When TiV6O8 (space group I-42m) (double counting: following, bands: r2scan, kelvin: 600, wavelength: 633) is calculated with r2SCAN+DMFT at 600 K with no U on the anions, the gap of the paramagnet in DMFT's optics is 1.9 eV, the reflectance at 633 nm by DMFT is 19 %, the absorption coefficient at 633 nm by DMFT is 1.2 per μm, the photon energy at which an insulator's absorption reaches 5 per μm by DMFT is 2.3 eV and the solar absorptance of a 200 nm film by DMFT is 28 %.

We ran isotropic Eliashberg theory in r2SCAN on V3AlC2 (space group P63/mmc) and found that its superconducting temperature by isotropic Eliashberg theory is 0.0 K.

We ran r2SCAN on MnNi4Be3 (space group P4/mmm) and found that its shear modulus is 116 GPa and its Young's modulus is 288 GPa.

When ScVAl2B8 (space group P6mm) is calculated with r2SCAN, the volume is 8.6 Å³ per atom.